Computed values

We ran AMSET without the carriers' screening of phonons (r2SCAN's bands fitted to HSE06's, with spin-orbit coupling) on LaHfSbO₆ [P312] and found that its share of polar phonons in the pure crystal's scattering of electrons at 600 K is 99 %, its ratio of the best axis's peak power factor with electrons at 600 K by AMSET to the worst axis's at that doping is 1.3, its peak power factor with electrons at 600 K by AMSET along the best axis is 1.5 μW/(cm K²), its conductivity with 10¹⁹ electrons per cm³ at 600 K by AMSET is 12 S/cm and its mobility with 10¹⁹ electrons per cm³ at 600 K by AMSET is 7 cm²/(V s).

We ran AMSET without the carriers' screening of phonons (r2SCAN's bands fitted to HSE06's, with spin-orbit coupling) on Cu2ZrSe3 [C2/m] and found that its share of polar phonons in the pure crystal's scattering of electrons at 600 K is 96 %, its ratio of the best axis's peak power factor with electrons at 600 K by AMSET to the worst axis's at that doping is 25.8, its peak power factor with electrons at 600 K by AMSET along the best axis is 32.4 μW/(cm K²), its conductivity with 10¹⁹ electrons per cm³ at 600 K by AMSET is 32 S/cm and its mobility with 10¹⁹ electrons per cm³ at 600 K by AMSET is 20 cm²/(V s).

We ran AMSET without the carriers' screening of phonons (r2SCAN's bands fitted to HSE06's, with spin-orbit coupling) on zinc-blende CdSe and found that its share of polar phonons in the pure crystal's scattering of electrons at 600 K is 96 %, its ratio of the best axis's peak power factor with electrons at 600 K by AMSET to the worst axis's at that doping is 1.0, its peak power factor with electrons at 600 K by AMSET along the best axis is 3.9 μW/(cm K²), its conductivity with 10¹⁹ electrons per cm³ at 600 K by AMSET is 200 S/cm and its mobility with 10¹⁹ electrons per cm³ at 600 K by AMSET is 125 cm²/(V s).

We ran AMSET without the carriers' screening of phonons (r2SCAN's bands fitted to HSE06's, with spin-orbit coupling) on Ba₄In₆O₁₃ [Iba2] and found that its share of polar phonons in the pure crystal's scattering of electrons at 600 K is 99 %, its ratio of the best axis's peak power factor with electrons at 600 K by AMSET to the worst axis's at that doping is 1.4, its peak power factor with electrons at 600 K by AMSET along the best axis is 1.7 μW/(cm K²), its conductivity with 10¹⁹ electrons per cm³ at 600 K by AMSET is 27 S/cm and its mobility with 10¹⁹ electrons per cm³ at 600 K by AMSET is 17 cm²/(V s).

We ran AMSET without the carriers' screening of phonons (r2SCAN's bands fitted to HSE06's, with spin-orbit coupling) on NaGaO₂ [Pna2₁] and found that its share of polar phonons in the pure crystal's scattering of electrons at 600 K is 87 %, its ratio of the best axis's peak power factor with electrons at 600 K by AMSET to the worst axis's at that doping is 1.0, its peak power factor with electrons at 600 K by AMSET along the best axis is 1.7 μW/(cm K²), its conductivity with 10¹⁹ electrons per cm³ at 600 K by AMSET is 22 S/cm and its mobility with 10¹⁹ electrons per cm³ at 600 K by AMSET is 14 cm²/(V s).

We ran AMSET without the carriers' screening of phonons (r2SCAN's bands fitted to HSE06's, with spin-orbit coupling) on Cu₂ZnGeSe₂S₂ [C2] and found that its share of polar phonons in the pure crystal's scattering of electrons at 600 K is 93 %, its ratio of the best axis's peak power factor with electrons at 600 K by AMSET to the worst axis's at that doping is 1.2, its peak power factor with electrons at 600 K by AMSET along the best axis is 12.9 μW/(cm K²), its conductivity with 10¹⁹ electrons per cm³ at 600 K by AMSET is 232 S/cm and its mobility with 10¹⁹ electrons per cm³ at 600 K by AMSET is 145 cm²/(V s).

We ran AMSET without the carriers' screening of phonons (r2SCAN's bands fitted to HSE06's, with spin-orbit coupling) on CaAg₂GeS₄ [P-42m] and found that its share of polar phonons in the pure crystal's scattering of electrons at 600 K is 87 %, its ratio of the best axis's peak power factor with electrons at 600 K by AMSET to the worst axis's at that doping is 1.0, its peak power factor with electrons at 600 K by AMSET along the best axis is 6.9 μW/(cm K²), its conductivity with 10¹⁹ electrons per cm³ at 600 K by AMSET is 46 S/cm and its mobility with 10¹⁹ electrons per cm³ at 600 K by AMSET is 28 cm²/(V s).

When PbLa₂Te₄ [I-42d] is calculated with AMSET without the carriers' screening of phonons (r2SCAN's bands fitted to HSE06's, with spin-orbit coupling), the share of polar phonons in the pure crystal's scattering of electrons at 600 K is 99 %, the ratio of the best axis's peak power factor with electrons at 600 K by AMSET to the worst axis's at that doping is 5.1, the peak power factor with electrons at 600 K by AMSET along the best axis is 9.4 μW/(cm K²), the conductivity with 10¹⁹ electrons per cm³ at 600 K by AMSET is 15 S/cm and the mobility with 10¹⁹ electrons per cm³ at 600 K by AMSET is 9 cm²/(V s).

We ran AMSET without the carriers' screening of phonons (r2SCAN's bands fitted to HSE06's, with spin-orbit coupling) on Hg₂ZnS₃ [Cmc2₁] and found that its share of polar phonons in the pure crystal's scattering of electrons at 600 K is 97 %, its ratio of the best axis's peak power factor with electrons at 600 K by AMSET to the worst axis's at that doping is 1.1, its peak power factor with electrons at 600 K by AMSET along the best axis is 3.3 μW/(cm K²), its conductivity with 10¹⁹ electrons per cm³ at 600 K by AMSET is 152 S/cm and its mobility with 10¹⁹ electrons per cm³ at 600 K by AMSET is 95 cm²/(V s).

When Mg2SeS [P-4m2] is calculated with AMSET without the carriers' screening of phonons (r2SCAN's bands fitted to HSE06's, with spin-orbit coupling), the share of polar phonons in the pure crystal's scattering of electrons at 600 K is 95 %, the ratio of the best axis's peak power factor with electrons at 600 K by AMSET to the worst axis's at that doping is 1.1, the peak power factor with electrons at 600 K by AMSET along the best axis is 3.0 μW/(cm K²), the conductivity with 10¹⁹ electrons per cm³ at 600 K by AMSET is 51 S/cm and the mobility with 10¹⁹ electrons per cm³ at 600 K by AMSET is 32 cm²/(V s).

When RbF·H₂O [Pnma] is calculated with AMSET without the carriers' screening of phonons (r2SCAN's bands fitted to HSE06's, with spin-orbit coupling), the share of polar phonons in the pure crystal's scattering of electrons at 600 K is 98 %, the ratio of the best axis's peak power factor with electrons at 600 K by AMSET to the worst axis's at that doping is 1.1, the peak power factor with electrons at 600 K by AMSET along the best axis is 0.9 μW/(cm K²), the conductivity with 10¹⁹ electrons per cm³ at 600 K by AMSET is 5 S/cm and the mobility with 10¹⁹ electrons per cm³ at 600 K by AMSET is 3 cm²/(V s).

We ran AMSET without the carriers' screening of phonons (r2SCAN's bands fitted to HSE06's, with spin-orbit coupling) on BiRuTe [P2₁/c] and found that its share of polar phonons in the pure crystal's scattering of electrons at 600 K is 93 %, its ratio of the best axis's peak power factor with electrons at 600 K by AMSET to the worst axis's at that doping is 1.8, its peak power factor with electrons at 600 K by AMSET along the best axis is 61.7 μW/(cm K²), its conductivity with 10¹⁹ electrons per cm³ at 600 K by AMSET is 68 S/cm and its mobility with 10¹⁹ electrons per cm³ at 600 K by AMSET is 42 cm²/(V s).

We ran AMSET without the carriers' screening of phonons (r2SCAN's bands fitted to HSE06's, with spin-orbit coupling) on pyrite-type MgSe₂ [Pa-3] and found that its share of polar phonons in the pure crystal's scattering of electrons at 600 K is 96 %, its ratio of the best axis's peak power factor with electrons at 600 K by AMSET to the worst axis's at that doping is 1.0, its peak power factor with electrons at 600 K by AMSET along the best axis is 17.3 μW/(cm K²), its conductivity with 10¹⁹ electrons per cm³ at 600 K by AMSET is 17 S/cm and its mobility with 10¹⁹ electrons per cm³ at 600 K by AMSET is 11 cm²/(V s).

We ran AMSET without the carriers' screening of phonons (r2SCAN's bands fitted to HSE06's, with spin-orbit coupling) on Mg₂In₂Se₅ [P-3m1] and found that its share of polar phonons in the pure crystal's scattering of electrons at 600 K is 98 %, its ratio of the best axis's peak power factor with electrons at 600 K by AMSET to the worst axis's at that doping is 1.8, its peak power factor with electrons at 600 K by AMSET along the best axis is 3.1 μW/(cm K²), its conductivity with 10¹⁹ electrons per cm³ at 600 K by AMSET is 100 S/cm and its mobility with 10¹⁹ electrons per cm³ at 600 K by AMSET is 62 cm²/(V s).

When chalcopyrite-type ZnSnP₂ (temperature: 600, bands: hse06, carriers: electrons, doping: 19) is calculated with AMSET without the carriers' screening of phonons (r2SCAN's bands fitted to HSE06's, with spin-orbit coupling), the share of polar phonons in the pure crystal's scattering of electrons at 600 K is 89 %, the rate at which polar phonons scatter electrons in the pure crystal at 600 K is 17.1 per ps, the conductivity with 10¹⁹ electrons per cm³ at 600 K by AMSET is 407 S/cm and the Seebeck coefficient with 10¹⁹ electrons per cm³ at 600 K by AMSET is -218 μV/K.

When Cu₂MgSiS₄ [Pmn2₁] is calculated with AMSET without the carriers' screening of phonons (r2SCAN's bands fitted to HSE06's, with spin-orbit coupling), the share of polar phonons in the pure crystal's scattering of electrons at 600 K is 90 %, the ratio of the best axis's peak power factor with electrons at 600 K by AMSET to the worst axis's at that doping is 6.6, the peak power factor with electrons at 600 K by AMSET along the best axis is 21.0 μW/(cm K²), the conductivity with 10¹⁹ electrons per cm³ at 600 K by AMSET is 55 S/cm and the mobility with 10¹⁹ electrons per cm³ at 600 K by AMSET is 34 cm²/(V s).

We ran AMSET without the carriers' screening of phonons (r2SCAN's bands fitted to HSE06's, with spin-orbit coupling) on Na₂GeS₃ [P2₁/c] and found that its share of polar phonons in the pure crystal's scattering of electrons at 600 K is 98 %, its ratio of the best axis's peak power factor with electrons at 600 K by AMSET to the worst axis's at that doping is 1.7, its peak power factor with electrons at 600 K by AMSET along the best axis is 1.8 μW/(cm K²), its conductivity with 10¹⁹ electrons per cm³ at 600 K by AMSET is 6 S/cm and its mobility with 10¹⁹ electrons per cm³ at 600 K by AMSET is 4 cm²/(V s).

We ran AMSET without the carriers' screening of phonons (r2SCAN's bands fitted to HSE06's, with spin-orbit coupling) on perovskite SrBiO₃ and found that its share of polar phonons in the pure crystal's scattering of electrons at 600 K is 99 %, its ratio of the best axis's peak power factor with electrons at 600 K by AMSET to the worst axis's at that doping is 1.3, its peak power factor with electrons at 600 K by AMSET along the best axis is 5.9 μW/(cm K²), its conductivity with 10¹⁹ electrons per cm³ at 600 K by AMSET is 33 S/cm and its mobility with 10¹⁹ electrons per cm³ at 600 K by AMSET is 21 cm²/(V s).

When Cu₂CdSiTe₂S₂ [Fmm2] is calculated with AMSET without the carriers' screening of phonons (r2SCAN's bands fitted to HSE06's, with spin-orbit coupling), the share of polar phonons in the pure crystal's scattering of electrons at 600 K is 90 %, the ratio of the best axis's peak power factor with electrons at 600 K by AMSET to the worst axis's at that doping is 2.0, the peak power factor with electrons at 600 K by AMSET along the best axis is 14.6 μW/(cm K²), the conductivity with 10¹⁹ electrons per cm³ at 600 K by AMSET is 107 S/cm and the mobility with 10¹⁹ electrons per cm³ at 600 K by AMSET is 67 cm²/(V s).

When Bi₂TeS₂ [R-3m] (temperature: 600, bands: hse06, carriers: electrons, doping: 19) is calculated with AMSET without the carriers' screening of phonons (r2SCAN's bands fitted to HSE06's, without spin-orbit coupling), the share of polar phonons in the pure crystal's scattering of electrons at 600 K is 89 %, the rate at which polar phonons scatter electrons in the pure crystal at 600 K is 115.0 per ps, the conductivity with 10¹⁹ electrons per cm³ at 600 K by AMSET is 88 S/cm and the Seebeck coefficient with 10¹⁹ electrons per cm³ at 600 K by AMSET is -362 μV/K.

We ran AMSET without the carriers' screening of phonons (r2SCAN's bands fitted to HSE06's, with spin-orbit coupling) on aragonite-type SrCO₃ and found that its share of polar phonons in the pure crystal's scattering of electrons at 600 K is 99 %, its ratio of the best axis's peak power factor with electrons at 600 K by AMSET to the worst axis's at that doping is 1.2, its peak power factor with electrons at 600 K by AMSET along the best axis is 1.1 μW/(cm K²), its conductivity with 10¹⁹ electrons per cm³ at 600 K by AMSET is 3 S/cm and its mobility with 10¹⁹ electrons per cm³ at 600 K by AMSET is 2 cm²/(V s).

We ran AMSET without the carriers' screening of phonons (r2SCAN's bands fitted to HSE06's, with spin-orbit coupling) on Ag₂BeGeSe₄ [I-4] and found that its share of polar phonons in the pure crystal's scattering of electrons at 600 K is 92 %, its ratio of the best axis's peak power factor with electrons at 600 K by AMSET to the worst axis's at that doping is 1.4, its peak power factor with electrons at 600 K by AMSET along the best axis is 6.0 μW/(cm K²), its conductivity with 10¹⁹ electrons per cm³ at 600 K by AMSET is 177 S/cm and its mobility with 10¹⁹ electrons per cm³ at 600 K by AMSET is 111 cm²/(V s).

We ran AMSET without the carriers' screening of phonons (r2SCAN's bands fitted to HSE06's, with spin-orbit coupling) on K₂AgTaTe₄ [Fddd] and found that its share of polar phonons in the pure crystal's scattering of electrons at 600 K is 96 %, its ratio of the best axis's peak power factor with electrons at 600 K by AMSET to the worst axis's at that doping is 2.3, its peak power factor with electrons at 600 K by AMSET along the best axis is 3.8 μW/(cm K²), its conductivity with 10¹⁹ electrons per cm³ at 600 K by AMSET is 2 S/cm and its mobility with 10¹⁹ electrons per cm³ at 600 K by AMSET is 1 cm²/(V s).

When AgGa₂AsSe₂ [I-4m2] is calculated with AMSET without the carriers' screening of phonons (r2SCAN's bands fitted to HSE06's, with spin-orbit coupling), the share of polar phonons in the pure crystal's scattering of electrons at 600 K is 96 %, the ratio of the best axis's peak power factor with electrons at 600 K by AMSET to the worst axis's at that doping is 1.4, the peak power factor with electrons at 600 K by AMSET along the best axis is 7.8 μW/(cm K²), the conductivity with 10¹⁹ electrons per cm³ at 600 K by AMSET is 413 S/cm and the mobility with 10¹⁹ electrons per cm³ at 600 K by AMSET is 258 cm²/(V s).